DFT results

Task: estimate the PBE result for cubic TlMnCrF6 (F-43m, #216).
Answer: density 5.14 g/cm³, E_compound − E_competing phases 16 meV/atom and E_coh per atom 4.25 eV/atom
Experiment gives TlMnCrF6 (cubic, Fd-3m) a density of 5.03 g/cm³ (pycnometry).

Task: estimate the r²SCAN result for tetragonal BaLuHgF7 (I4mm, #107).
Answer: density 7.64 g/cm³, E_compound − E_competing phases 55 meV/atom and E_coh per atom 4.77 eV/atom

Task: estimate the r²SCAN result for rhombohedral zinc silicate (R-3, #148).
Answer: density 4.26 g/cm³, E_compound − E_competing phases -33 meV/atom and E_coh per atom 4.97 eV/atom
Experiment gives it a density of 3.9 g/cm³ (willemite).

Task: estimate the r²SCAN result for tetragonal KMgHg6 (P4/mmm, #123).
Answer: density 9.48 g/cm³, E_compound − E_competing phases 62 meV/atom, E_coh per atom 0.81 eV/atom and N(EF) 0.41 per eV per atom

Q: What does PBE give for orthorhombic EuMnCl4 (Cmcm, #63)?
A: The density is 3.08 g/cm³ and the E_coh per atom is 3.67 eV/atom.

Task: estimate the PBE result for monoclinic Na5Hf2F13 (C2/m, #12).
Answer: density 4.28 g/cm³, E_compound − E_competing phases -11 meV/atom and E_coh per atom 4.99 eV/atom

Q: What does r²SCAN+rVV10 give for orthorhombic LuCuGeSe4 (Imma, #74)?
A: The density is 6.45 g/cm³, the E_coh per atom is 4.17 eV/atom and the N(EF) is 0.26 per eV per atom.

Task: estimate the r²SCAN result for tetragonal SrBe2N2 (P4/mbm, #127).
Answer: density 3.70 g/cm³, E_compound − E_competing phases 23 meV/atom and E_coh per atom 4.99 eV/atom

Q: What does PBE give for tetragonal K4Mn3F12 (I4/mmm, #139)?
A: The density is 3.07 g/cm³, the E_compound − E_competing phases is 9 meV/atom and the E_coh per atom is 4.17 eV/atom.

Q: What does r²SCAN+U+rVV10 give for monoclinic Mo3Cl7 (C2/m, #12)?
A: The density is 3.36 g/cm³ and the E_compound − E_competing phases is 166 meV/atom.

Task: estimate the r²SCAN result for tetragonal LiRuO2F2 (I4_1md, #109).
Answer: density 4.79 g/cm³, E_compound − E_competing phases -16 meV/atom and E_coh per atom 4.52 eV/atom

Task: estimate the r²SCAN result for cubic Mg3PCl3 (Pm-3m, #221).
Answer: density 2.46 g/cm³, E_compound − E_competing phases 55 meV/atom and E_coh per atom 3.40 eV/atom